First-principles data

Al3Ga2N4As (R3m)
functional: PET-OMAD-S (machine-learned potential)
lowest optical phonon at the zone centre (negative if imaginary): 66.64 cm⁻¹

hexagonal MoP, -2.4% (0001) biaxial strain, out-of-plane dimension fixed
functional: DFT (PBE)
lowest optical phonon at the zone centre (negative if imaginary): 420.2 cm⁻¹

InN (F-43m), -3% biaxial strain in the (001) plane
functional: DFT-LDA
lowest optical phonon at the zone centre (negative if imaginary): 467.8 cm⁻¹

MoTe2, two-dimensional (2D) nanosheet, strained -0.5% along both in-plane axes
functional: CHGNet 0.3.0 (machine-learned potential)
lowest optical phonon at the zone centre (negative if imaginary): 92.82 cm⁻¹